Calculated properties

## InGaZnO₄ (amorphous, quench rate = 3 K/ps), Zn atom (bonded to 4 O at 1.90 to 2.06 Å), defect-free, melt-quenched sample 5
LAK on r²SCAN geometries results
remark: such values missed their lab check; a learned potential made the glass
C_Q(⁶⁷Zn): -17.3 MHz